DFT results

BaMoO₈PbW (space group No. 82) | DFT-PBEsol | orientationally averaged effective hole mass (harmonic average) 2.836 m₀ | mixing enthalpy with respect to I4̄ Pb₂MoWO₈ and I4̄ Ba₂MoWO₈ 6.530 meV atom⁻¹
Cs₃F₂H (space group No. 71) | SCAN | orientationally averaged effective hole mass (harmonic average) 1.830 m₀